Calculated properties

According to DFT-PBEsol, the (0001) anti-CdI2-type dititanium monoxide surface has a work function of 4.4 eV. According to r²SCAN+rVV10, orthorhombic Ta5SnCuAg5Cs12Te20Se4 (No. 22) has a volume of 39 Å³/atom. According to DFT-r2SCAN, orthorhombic Mn2Ni5O8 (No. 71) has a calculated least direct gap of 0.78 eV. According to r²SCAN+rVV10, the (111) surface of Tl2Nb2O7 (Fd-3m) has a surface energy of 0.9 J/m2. According to DFT-HSE06, PdGaGeIrTe2 (P21/c) has a calculated least direct gap of 0.78 eV. At the DFT-r2SCAN level, Ce3Pd4H12 (Im-3m) shows a calculated band gap of 0.0 eV. At the DFT-r2SCAN level, triclinic Mg5Sr7Si8O28 (No. 1) shows a density of 3.58 g/cm³, an energy above competing phases of 27 meV/atom and a cohesive energy of 6.07 eV/atom. According to RPBE, orthorhombic OsRu2W (No. 63) (slab: large) has an adsorption energy of O by RPBE of -0.60 eV. According to DFT-PBEsol, Pd8InB (P3m1) has a net moment of 0.0 μB/atom. According to DFT-r2SCAN, triclinic Ta2Zr2Sc6C9 (No. 2) has a volume of 13 Å³/atom. At the DFT-r2SCAN level, tetragonal NiGe2O6 (No. 136) shows a density of 6.08 g/cm³, an energy above competing phases of 48 meV/atom and a cohesive energy of 4.74 eV/atom. According to DFT-r2SCAN, orthorhombic HfSc2N3 (No. 71) has an energy of formation of -2.2 eV/atom.